Q: What does r²SCAN give for Er8CoGa3 (P6_3mc, hexagonal)?
A: The enthalpy of formation is -0.47 eV per atom.

Task: estimate the r²SCAN result for MnPd8Sb2 (Imm2, orthorhombic).
Answer: enthalpy of formation -0.37 eV per atom

Task: estimate the r²SCAN result for Sr3Pd4P4 (Pmmm, orthorhombic).
Answer: enthalpy of formation -1.04 eV per atom

Q: What does r²SCAN give for LaMgGa4 (P6/mmm, hexagonal)?
A: The enthalpy of formation is -0.50 eV per atom.